Computed values

1. stack of SiO2 on Si(111) (model 2), interface 2: HSE (remark: one small model of the interface; this method missed its lab check) valence band offset (VBM of Si less that of amorphous SiO2) 3.59 eV, conduction band offset (CBM of amorphous SiO2 less that of Si) 2.75 eV